Within r2SCAN+rVV10, the ligand transfer O* + WOF4 → O-WOF3* + F*, which hands F to a top Hf atom (originally bonded to 6 O) on bare (-111) surface of monoclinic HfO2 (cell area 1.31 nm²) (remark: the saddle covers only part of the step; the saddle may be that of another motion) is found to have a Bader atomic charge of the reacting hafnium atom in the transition-state structure of 2.75 e, a Bader atomic charge of the reacting oxygen atom in the transition-state structure of -1.09 e, a Bader atomic charge of the reacting tungsten atom in the transition-state structure of 3.18 e and a Bader atomic charge of the reacting fluorine atom in the transition-state structure of -0.72 e.